Calculations on a (110) film of FeRh (about 10 Å thick, with Mn for the outermost Fe) with GGA-PBEsol yield an average nearest-neighbor distance of 2.531 angstrom, a thickness d from the bottommost to the topmost atom of 8.636 angstrom and a nearest-neighbour distance from a substitution site to the rest of the slab of 2.576 angstrom.

Calculations on the (11-20) surface of TiSiC2 in P3m1 (9.7 Å film) with GGA-PBEsol yield an average nearest-neighbor distance of 1.879 angstrom, a slab thickness between the outermost nuclei of 8.448 angstrom and a shortest interatomic distance of 1.792 angstrom.

With GGA-PBEsol, we obtain for the (11-20) surface of NaMoO2 in R-3m (8.5 Å film) an average nearest-neighbor distance of 2.100 angstrom, a slab thickness between the outermost nuclei of 7.848 angstrom and a shortest interatomic distance of 1.969 angstrom.

With GGA-PBE, we obtain for a (010)-oriented film of CrAs (around 7 angstroms thick, outermost arsenic swapped out for antimony) an average nearest-neighbor distance of 2.518 angstrom, a thickness d from the bottommost to the topmost atom of 6.447 angstrom and a nearest-neighbour distance from a substitution site to the rest of the slab of 2.675 angstrom.

With GGA-PBEsol, we obtain for the TiMoN2(11-20) surface in P-6m2, hexagonal (t_film = 5.7 Å) an average nearest-neighbor distance of 2.032 angstrom, a slab thickness between the outermost nuclei of 4.163 angstrom and a shortest interatomic distance of 1.970 angstrom.

With r2SCAN meta-GGA, we obtain for the K2TiF6(10-10) surface in P-3m1, trigonal (t_film = 19.8 Å) an average nearest-neighbor distance of 2.067 angstrom, a slab thickness between the outermost nuclei of 17.92 angstrom and a shortest interatomic distance of 1.851 angstrom.

Calculations on a (001)-oriented film of CoRu (around 12 angstroms thick, outermost ruthenium swapped out for manganese) with GGA-PBEsol yield an average nearest-neighbor distance of 2.389 angstrom, a thickness d from the bottommost to the topmost atom of 9.853 angstrom and a nearest-neighbour distance from a substitution site to the rest of the slab of 2.409 angstrom.

With GGA-PBEsol, we obtain for the ScBS3(100) surface in I-4m2, tetragonal (t_film = 3.4 Å) an average nearest-neighbor distance of 2.013 angstrom, a slab thickness between the outermost nuclei of 4.722 angstrom and a shortest interatomic distance of 1.735 angstrom.

Calculations on the β-GaN(110) surface (t_film = 11.1 Å) with r2SCAN meta-GGA yield an average nearest-neighbor distance of 1.911 angstrom, a slab thickness between the outermost nuclei of 9.585 angstrom and a shortest interatomic distance of 1.840 angstrom.

Calculations on the FeSb2(010) surface in Pnnm, orthorhombic (t_film = 9.6 Å) with GGA-PBEsol (remark: doubtful) yield an average nearest-neighbor distance of 2.480 angstrom, a slab thickness between the outermost nuclei of 8.417 angstrom and a shortest interatomic distance of 2.419 angstrom.

Calculations on GaF3 in R-3c, rhombohedral with GGA-PBE (remark: doubtful) yield an average nearest-neighbor distance of 1.938 angstrom and an average distance between Ga and its 6 nearest neighbours of 1.938 angstrom.

Calculations on a two-dimensional crystal of MoSeTe in P3m1, trigonal (thickness 1 layer) with rev-vdW-DF2 yield an average nearest-neighbor distance of 2.608 angstrom, a thickness d from the bottommost to the topmost atom of 3.493 angstrom and a lattice parameter a of 3.415 angstrom.